Simulation summary

| compound | space group | functional | remark | CBM effective mass [m0] |
|---|---|---|---|---|
| KRb3SeTe | R3m, #160 | mBEEF | - | 0.36 |
| MgHg2Zn2Se5 | I-4m2, #119 | r²SCAN | - | 0.09 |
| Li2SrS2 | P-3m1, #164 | mBEEF | - | 0.68 |
| GeHfO4 | Cmmm | r²SCAN | - | 0.37 |
| LiMgSeCl | R3m, #160 | GGA-PBEsol | - | 0.28 |
| Cu2ZnGeS3Te | Cm | SCAN | - | 0.12 |
| HfPdGe | F-43m, #216 | vdW-DF2 | - | 0.69 |
| Zr2TaNb5O12 | P1, #1 | GGA-PBEsol | doubtful | 2.11 |
| SrGa4Se7 | C2/c, #15 | r²SCAN+D4 | - | 0.23 |
| Ca4PoTe3 | Pm-3m | r²SCAN | - | 0.36 |
| W2SnS3Se3 | Cm, #8 | HSE06+D3(BJ) | doubtful | 0.52 |
| NaSrCO3F | P-6m2, #187 | GGA-PBEsol | - | 0.67 |
| Mg2Sn3S3Se2 | R-3m | optB88-vdW | doubtful: the gap is so narrow that the bands may be inverted | 0.31 |
| CsRb3Na4Se2Te2 | I4mm | r²SCAN | - | 0.26 |
| LiScNiGe | F-43m | rVV10 | doubtful | 0.80 |
| Na2CdPbS2Se2 | Fmm2 | GGA-PBEsol | doubtful: the gap is so narrow that the bands may be inverted | 0.16 |